{"formula": "CsBaBi2Nb3O12", "sg": "R32", "xc": "r2SCAN", "formation energy per atom [eV/atom]": -2.5}
{"formula": "Ba3PdAu2Al9", "sg": "P4/nmm", "xc": "r2SCAN", "formation energy per atom [eV/atom]": -0.5}
{"formula": "Zn3Te2Se", "sg": "Cc", "xc": "r2SCAN+rVV10", "formation energy per atom [eV/atom]": -0.6}
{"formula": "Ta3Ru8Al5", "sg": "I4/mmm", "xc": "r2SCAN", "formation energy per atom [eV/atom]": -0.8}
{"formula": "TaNi4PdTe2", "sg": "I4/mmm", "xc": "r2SCAN", "formation energy per atom [eV/atom]": -0.3}
{"formula": "Zn4AlAsS4", "sg": "Cmc21", "xc": "r2SCAN", "formation energy per atom [eV/atom]": -0.9}
{"formula": "ZrBr2 (zirconium dibromide)", "sg": "P6_3/mmc", "xc": "HSE06+D3", "formation energy per atom [eV/atom]": -1.5, "experiment": "ZrBr2 (trigonal): formation enthalpy -404.6 kJ/mol (298 K)"}
{"formula": "TiTaP2", "sg": "R-3m", "xc": "r2SCAN", "formation energy per atom [eV/atom]": -0.6}
{"formula": "BaLa2Ga3Al2", "sg": "R-3m", "xc": "r2SCAN+rVV10", "formation energy per atom [eV/atom]": -0.6}
{"formula": "BaLa9Al2N8", "sg": "P4mm", "xc": "r2SCAN", "formation energy per atom [eV/atom]": -1.3}
{"formula": "α-K3NiO2", "xc": "r2SCAN", "formation energy per atom [eV/atom]": -1.2}
{"formula": "Ti7Rh10Ga3", "sg": "P4/mmm", "xc": "r2SCAN", "formation energy per atom [eV/atom]": -0.9}
{"formula": "Cu2BeSiTe4", "sg": "I-42m", "xc": "r2SCAN", "formation energy per atom [eV/atom]": -0.2}
{"formula": "Lu8Si4O19(O2)", "sg": "P1", "xc": "r2SCAN", "formation energy per atom [eV/atom]": -3.5}
{"formula": "Rb2Rh4SiAs3", "sg": "P-4m2", "xc": "r2SCAN", "formation energy per atom [eV/atom]": -0.4}
{"formula": "Rh2Pd6Zn6Te", "sg": "P4mm", "xc": "r2SCAN", "formation energy per atom [eV/atom]": -0.5}
{"formula": "KBa7Ni9Ru3Zn4GeAs15", "sg": "Pmm2", "xc": "r2SCAN", "formation energy per atom [eV/atom]": -0.7}
{"formula": "Be49C17N10", "sg": "F-43m", "xc": "r2SCAN", "formation energy per atom [eV/atom]": -0.6}
{"formula": "La2BeGeO6", "sg": "R-3", "xc": "r2SCAN", "formation energy per atom [eV/atom]": -3.0}
{"formula": "HgAl4", "sg": "Cmcm", "xc": "r2SCAN", "formation energy per atom [eV/atom]": 0.0}
{"formula": "Na3NbO4 (sodium orthoniobate)", "sg": "P1", "case": "no spin", "xc": "r2SCAN", "formation energy per atom [eV/atom]": -2.4}
{"formula": "SmMnSi2", "sg": "Cmcm", "xc": "r2SCAN", "formation energy per atom [eV/atom]": -0.7}
{"formula": "ordered BaGe1.5Si0.5", "sg": "R32", "xc": "r2SCAN+rVV10", "formation energy per atom [eV/atom]": -0.6}
{"formula": "CsKCa6Si2As2", "sg": "R3m", "xc": "r2SCAN", "formation energy per atom [eV/atom]": -0.8}